DFT results

Task: estimate the harmonic transition-state theory on r2SCAN+rVV10//rev-vdW-DF2 result for the surface reaction CH₂CHCH* → CHCHCH* + H* over θ-CuAl₂(101) (Al/Cu termination) (remark: the same calculation in rev-vdW-DF2 missed its lab check on barriers; the surface itself rearranges).
Answer: base-10 logarithm of the forward reaction rate constant in s⁻¹ at 200 °C 2.7, base-10 logarithm of the forward reaction rate constant in s⁻¹ at 300 °C 4.6, base-10 logarithm of the forward reaction rate constant in s⁻¹ at 400 °C 5.9 and log10(k_rev/s⁻¹) at 300 °C, per site at unit coverages 5.6

Q: What does harmonic transition-state theory on r2SCAN+rVV10//rev-vdW-DF2 give for Mo(acac)3* → Mo(acac)2* + acac* on Si-precovered Mo(110) (11.4 Si/nm²) (1.75 nm² cell, acac: acetylacetonate) (remark: the same calculation in rev-vdW-DF2 missed its lab check on clean surfaces' barriers; the barrier may be far too high, as the path may not begin at the reactant's lowest pose; the path may rise further; only an estimate, as no saddle converged; may be too fast, as any rise to the separated fragments isn't counted)?
A: The base-10 logarithm of the forward reaction rate constant in s⁻¹ at 200 °C is -3.0, the base-10 logarithm of the forward reaction rate constant in s⁻¹ at 300 °C is -0.1, the base-10 logarithm of the forward reaction rate constant in s⁻¹ at 400 °C is 1.9 and the base-10 logarithm of the reactive sticking coefficient at 300 °C is -4.1.